First-principles data

| Crystal | Functional | Remark | Work of separation W_sep [J/m2] | Work of adhesion Wad (at most 2γ_metal) [J/m2] | Young–Dupré contact angle [deg] |
|---|---|---|---|---|---|
| Os (0001)/LaOCl (001) | r2SCAN+rVV10 | this method failed a lab check: a work of adhesion's change between two substrates | 0.610 | 0.614 | 146 |